With r2SCAN, we obtain for an O atom (bonded to 3 In and 1 Zn; 3.07 Å from the defect) at an O vacancy holding two H (charge +2; as one H on metal and a hydroxyl; the missing O was bonded to 2 In and 2 Zn; nearest metals Zn at 1.7 Å, Zn at 1.9 Å, In at 2.9 Å, In at 3.4 Å and Ga at 3.5 Å) in a-InGaZnO₄ model prepared by cooling at 270 K/ps (remark: not checked against measurements; a learned potential made the glass; includes a lasting rearrangement of the glass; without the cell's charged background, about 0.2 eV higher per unit of positive charge; with the core hole its sign may differ) an initial-state contribution to the O 1s binding energy shift from the average over O atoms in the defect-free film of -0.08 eV and an initial-state contribution to the O 1s binding energy shift, referenced to the same atom with no defect present of -0.25 eV.